First-principles data

compound; space group; theory; elastic constant (C44) [GPa]; elastic constant (C55) [GPa]; elastic constant (C66) [GPa]; elastic constant (C15) [GPa]; elastic constant (C25) [GPa]; elastic constant (C35) [GPa]
monoclinic Sr₃CaPd; Cm, #8; r²SCAN; 13.1; 8.3; 10.8; 0.0; -2.0; 5.4